Simulation summary

1. alpha-GaN, pair made of a Mg substitutional on Ga and a Ga monovacancy, charge -1, spin 3/2, about C1 symmetry: DD-PBE0 on HSE06 geometries total spin population on the Ga atoms -0.03 electrons, total spin population on the Mg atoms 0.00 electrons, total spin population on the N atoms 3.02 electrons